Calculated properties

PET-OMat-S (machine-learned potential) predicts that Al2B2N3Sb (Cm) has a formation energy of -0.5 eV/atom. LDA (VWN) predicts that the niobium tungsten molybdenum silicide NbW2MoSi8 (P2/m) (+1% (010) biaxial strain) has a calculated band gap of 0.0 eV.